RbInTe₂ in I4/mcm; the study of doping limits (r2SCAN+rVV10, against HSE06's band edges); n-type doping limit below the conduction band minimum: -0.39 eV
HoPSe₄ in P1̄; the study of doping limits (r2SCAN+rVV10, against HSE06's band edges); n-type doping limit below the conduction band minimum: 0.03 eV